Computed values

At the DFT-r2SCAN level, BaNi2B2C (I4/mmm) shows an E_form of -0.09 eV/atom.